Computed values

## Hf-Ir compound HfIr7 (Fm-3m, #225)
r2SCAN results
number of electrons in occupied 5d states per Hf atom: 3.1
mean energy of the filled hafnium 5d states measured from the Fermi level: -4.01 eV
number of electrons in occupied 5d states per Ir atom: 7.9
mean energy of the filled iridium 5d states measured from the Fermi level: -3.67 eV